formula & space group & experimental value & method & result \\
\hline
monoclinic AlInSi2O7 & C2 & - & PBEsol & isotropic shear modulus μ (Hill approximation) 69.01 GPa; Young's modulus (Voigt–Reuss–Hill average) 182.9 GPa; largest normal-mode wavenumber at the simulation cell's Brillouin-zone center 1075 cm-1; excess enthalpy over a mechanical mixture of C2/m In2Si2O7 and C2/m Al2Si2O7 -4.976 meV atom⁻¹; ν_VRH 0.325; longitudinal sound speed in the polycrystalline material 7.808 km s⁻¹ \\
zinc-blende CdS & F-43m & CdS (P63mc): Young's modulus 42 GPa; CdS (hexagonal, P63mc): shear modulus 15 GPa (293 K, polycrystal average from single-crystal data) & r2SCAN & isotropic shear modulus μ (Hill approximation) 16.88 GPa; Young's modulus (Voigt–Reuss–Hill average) 46.36 GPa; stiffness matrix element C11 73.13 GPa; stiffness matrix element C12 54.94 GPa; stiffness matrix element C44 25.51 GPa \\
hexagonal Y3CoAl3Sn2 & P-62m & - & MACE-MPA-0 (machine-learned potential) & isotropic shear modulus μ (Hill approximation) 48.31 GPa; Young's modulus (Voigt–Reuss–Hill average) 120.3 GPa; stiffness matrix element C11 117.2 GPa; stiffness matrix element C12 50.44 GPa; stiffness matrix element C13 54.51 GPa; stiffness matrix element C33 162.9 GPa \\
tetragonal Fr2NbSeICl4 & I4mm & - & PBEsol & isotropic shear modulus μ (Hill approximation) 5.15 GPa; Young's modulus (Voigt–Reuss–Hill average) 13.13 GPa; stiffness matrix element C11 22.38 GPa; stiffness matrix element C12 5.19 GPa; stiffness matrix element C13 6.24 GPa; stiffness matrix element C33 11.45 GPa \\
rhombohedral Cd3ZnTe4 & R3m & - & MACE-MPA-0 (machine-learned potential) & isotropic shear modulus μ (Hill approximation) 13.04 GPa; Young's modulus (Voigt–Reuss–Hill average) 34.88 GPa; stiffness matrix element C11 56.30 GPa; stiffness matrix element C12 26.45 GPa; stiffness matrix element C13 22.68 GPa; stiffness matrix element C33 66.11 GPa \\
rhombohedral LuIn3GaN5 & R3m & - & PET-OMat-S (machine-learned potential) & isotropic shear modulus μ (Hill approximation) 51.66 GPa; Young's modulus (Voigt–Reuss–Hill average) 136.1 GPa; stiffness matrix element C11 209.2 GPa; stiffness matrix element C12 86.85 GPa; stiffness matrix element C13 70.01 GPa; stiffness matrix element C33 245.2 GPa \\
cubic MgSiF6 & Fm-3m & - & N12 & isotropic shear modulus μ (Hill approximation) 52.88 GPa; Young's modulus (Voigt–Reuss–Hill average) 133.7 GPa; stiffness matrix element C11 223.2 GPa; stiffness matrix element C12 30.16 GPa; stiffness matrix element C44 34.51 GPa \\
cubic Sc6BCSn2 & Fm-3m & - & PET-OMAD-S (machine-learned potential) & isotropic shear modulus μ (Hill approximation) 77.38 GPa; Young's modulus (Voigt–Reuss–Hill average) 182.2 GPa; largest normal-mode wavenumber at the simulation cell's Brillouin-zone center 560.0 cm-1; excess enthalpy over a mechanical mixture of Pm-3m Sc3BSn and Pm-3m Sc3CSn -7.217 meV atom⁻¹; ν_VRH 0.177; longitudinal sound speed in the polycrystalline material 6.477 km s⁻¹ \\
monoclinic Al5P2Sb3 & C2 & - & PET-MAD-S 1.6 (machine-learned potential) & isotropic shear modulus μ (Hill approximation) 34.79 GPa; Young's modulus (Voigt–Reuss–Hill average) 87.60 GPa; largest normal-mode wavenumber at the simulation cell's Brillouin-zone center 396.3 cm-1; ν_VRH 0.259; empirical Vickers hardness estimate 5.253 GPa; longitudinal sound speed in the polycrystalline material 5.406 km s⁻¹ \\
TiNb2C2 & Immm & - & MACE-MPA-0 (machine-learned potential) & isotropic shear modulus μ (Hill approximation) 107.5 GPa; Young's modulus (Voigt–Reuss–Hill average) 271.5 GPa; ν_VRH 0.263; longitudinal sound speed in the polycrystalline material 7.073 km s⁻¹; aggregate shear-wave velocity V_S 4.011 km s⁻¹; θ_D^el 567.5 K \\
Rh3P3I5Cl & P31m & - & MACE-MPA-0+D3(BJ) (machine-learned potential) & isotropic shear modulus μ (Hill approximation) 17.08 GPa; Young's modulus (Voigt–Reuss–Hill average) 44.83 GPa; largest normal-mode wavenumber at the simulation cell's Brillouin-zone center 335.1 cm-1; excess enthalpy over a mechanical mixture of P3m1 RhPCl2 and P3m1 RhPI2 18.55 meV atom⁻¹; ν_VRH 0.313 \\
AuCu3-type LaPb3 & - & - & PET-OMAD-S (machine-learned potential) & isotropic shear modulus μ (Hill approximation) 8.71 GPa; Young's modulus (Voigt–Reuss–Hill average) 24.53 GPa; stiffness matrix element C11 47.95 GPa; stiffness matrix element C12 42.83 GPa; stiffness matrix element C44 18.48 GPa; ν_VRH 0.408 \\